Computed values

MgZr2SnO6 (Pc); r²SCAN+rVV10; computed Eg: 1.92 eV
Ba2Ru3O9 (I23); DFT (r2SCAN); largest atomic magnetic moment: 1.29 μB; magnetization: 0.00 T; absolute DOS spin polarization at EF: 0.00 %; ferromagnetic stabilization energy relative to the lowest competing magnetic order: -112 meV per magnetic atom
NiFeHfO5 (P-1); r²SCAN+U; net magnetization: 0.00 μB per atom
Gd2NbO5 (Cm); DFT (r2SCAN); ρ_calc: 7.11 g cm⁻³; decomposition energy ΔEd (compound minus competing phases): 40 meV/atom; energy of cohesion: 6.99 eV/atom
PdInF5 (C2/c); DFT (r2SCAN); largest atomic magnetic moment: 1.40 μB; magnetization: 0.00 T; ferromagnetic stabilization energy relative to the lowest competing magnetic order: -25 meV per magnetic atom
Ta3N5 (Cmcm); GW (G₀W₀@r²SCAN); computed Eg: 2.19 eV
Mn2Ir2Al (I4/mmm), (110) slab; DFT (r2SCAN); surface energy per unit area: 2.19 J m-2
MgNb2Si (Pmc21); DFT (r2SCAN); net magnetization: 0.00 μB per atom